Computed values

| crystal | case | method | remark | log10 of the rate constant of the forward reaction in s⁻¹ at 200 °C | log10 of the rate constant of the forward reaction in s⁻¹ at 300 °C | log10 of the rate constant of the forward reaction in s⁻¹ at 400 °C |
|---|---|---|---|---|---|---|
| reaction AlH3(N(CH3)3)* → AlH2(N(CH3)3)* + H* on Al-terminated RuAl(100) precovered with 2.5 Me-amd per nm² | 1.61 nm² cell, Me-amd: N,N'-dimethylacetamidinate | harmonic transition-state theory on rev-vdW-DF2 | this method missed its lab check on clean surfaces' barriers; may be too fast, as any rise to the separated fragments isn't counted | 5.1 | 6.5 | 7.5 |